Rb2LiInH6 (rubidium lithium indium hydride) [Fm-3m] | r²SCAN | valence-band separation Ev1 − Ev2: 1.61 eV
Sr4Ca3Zn [P4/mmm] | r²SCAN | K0: 16 GPa